Simulation summary

crystal	system	theory	remark	result
otherwise H-covered Si(110)	reaction I* + H* → HI(g) (recombinative desorption) at two bonded surface atoms (Ge-I and Ge-H), 1.25 nm² cell	HSE06-D3(BJ)//r2SCAN+rVV10 with a CCSD(T) cluster correction	r2SCAN+rVV10 missed its lab check on barriers	activation barrier 2.15 eV; reverse barrier (from the adsorbed products) 0.06 eV; overall barrier (largest rise from any state to a later one, desorption included) 2.56 eV
otherwise saturated H/Si(110) surface	reaction GeH3SiH3(g) → GeH3* + SiH3* (dissociative adsorption) at two bonded surface atoms (bare Si and bare Si), lateral cell size 1.25 nm²	RPBE//r2SCAN+rVV10	r2SCAN+rVV10 missed its lab check on barriers; a lower path may exist	activation barrier (from the adsorbed state) 0.70 eV; transition-state energy (relative to the separated reactants) 0.84 eV; reverse barrier 2.33 eV; overall barrier (largest rise from any state to a later one) 0.84 eV
methylated a-SiO<sub>2</sub> slab modeling SiOCH, bearing 2.8 Si-CH<sub>3</sub> groups and 1.4 OH groups per nm²	reaction O-H* + WF6 → O-WF5* + HF, slab cell with a surface area of 1.45 nm²	r2SCAN+rVV10	this method missed its lab check on barriers; one patch of a glass that a learned potential made; the slab may have a lower form	activation barrier (from the adsorbed state) 0.83 eV; transition-state energy (relative to the separated reactants) 0.31 eV